{"formula": "a-Ge40Se60 (at.%)", "xc": "r2SCAN+rVV10", "remark": "a learned potential made the glass", "density ρ [g/cm3]": 4.45}
{"formula": "amorphous Sb42Se35Te23", "xc": "r2SCAN+rVV10", "remark": "a learned potential made the glass", "density ρ [g/cm3]": 5.52}